Simulation summary

orthorhombic Au$_3$BiSi (space group Imma, orthorhombic) | DFT (r2SCAN) | DOS(E$_F$) 0.27 per eV per atom
orthorhombic IO$_3$Rb (space group Pmn2$_1$, orthorhombic) | DFT (r2SCAN) | nearest-neighbour I–O distance 1.82 angstrom | nearest-neighbour Rb–O distance 3.10 angstrom